When P<sub>Sn</sub> (next to 1 Ge and 3 Si) in Sn<sub>2</sub>Ge<sub>5</sub>Si (space group P3m1, trigonal) (substitution level 1/8) is calculated with DFT-PBE (remark: doubtful), the substitution energy is 0.26 eV.
We ran PET-OMat-S (machine-learned potential) on Si<sub>As</sub> (site 3 of 4) in Ga<sub>5</sub>AlAs<sub>6</sub> (space group R3, rhombohedral) (substitution level 1/12) and found that its substitution energy is 1.26 eV.
When Bi substituting for S (site 5 of 6) in Mo4S6SeTe (space group Pm) (1 in 12) is calculated with PET-OMat-S+D3(BJ) (machine-learned potential), the substitution energy is 1.92 eV.
When Nb substituting for W in WVS4 (space group P-6m2) (1 in 4) is calculated with DFT (r2SCAN) (remark: doubtful: it includes the strain energy of another functional's geometry), the substitution energy is -0.80 eV.
We ran PET-OMAD-S (machine-learned potential) on Sb<sub>Te</sub> in Hg<sub>2</sub>STe (space group R3m, rhombohedral) (substitution level 1/7) and found that its substitution energy is 0.78 eV.
We ran DFT (r2SCAN) on Ta substituting for Hf in HfZrO4 (space group I-4m2) (1 in 5) (remark: doubtful: it includes the strain energy of another functional's geometry) and found that its substitution energy is 3.57 eV.
We ran PBEsol+D3(BJ) on Mg<sub>Ga</sub> (site 1 of 3) in InGa<sub>3</sub>O<sub>6</sub> (space group R3, rhombohedral) (substitution level 1/12) (remark: doubtful: it includes the strain energy of another functional's geometry) and found that its substitution energy is 0.18 eV.
When Te substituting for As in SrAuAs (space group Cmcm) (under +3% of biaxial strain in the (10-10) plane (on the ordered crystal's own axes), 1 in 8) is calculated with DFT-PBE, the substitution energy is 0.19 eV.